Computed values

compound	space group	method	result
hexagonal calcium hydride chloride	P-6m2, hexagonal	r²SCAN, static, by perturbation theory	powder-averaged static d 1.40 pm/V; largest static d for like polarisations 2.03 pm/V
orthorhombic K$_{3}$S$_{2}$	Immm, orthorhombic	r²SCAN+rVV10	calculated band gap 2.5 eV
rhombohedral YLuS$_{2}$	R-3m, rhombohedral	phonons alone in r²SCAN, at 300 K	mean free path of electrons at 300 K in r2SCAN 4.0 nm
trigonal Hg$_{3}$OBF$_{7}$	P3, trigonal	r²SCAN+rVV10	energy of formation -1.9 eV/atom